ωB97X-D3(BJ) run on gaseous BaI⁺, singlet, cation of: barium monoiodide (remark: the ion may have a lower form) finished: r(Ba-I) = 2.840 Å
ωB97X-D3(BJ) run on gaseous BaI2⁻, doublet, anion of: barium diiodide finished: Ba(center)–I(ligand) distance = 3.114 Å, iodine–barium–iodine angle = 120 deg
ωB97X-D3(BJ) run on gaseous BaI⁻, singlet, anion of: barium monoiodide finished: r(Ba-I) = 3.010 Å